First-principles data

## single Ga atom on freestanding 1T-HfSe2 monolayer with one Se vacancy in the top Se layer
RPBE on r²SCAN+rVV10 geometries results
remark: the same calculation in r2SCAN+rVV10 missed its lab check
binding energy (at its deepest site, against the free atom, positive if bound): 1.67 eV
energy relative to the free atom (at the transition state for passing through): 0.43 eV
energy relative to an adatom on the pristine sheet (at its deepest site): 0.12 eV
energy relative to an adatom on the pristine sheet (at the transition state for passing through): 2.21 eV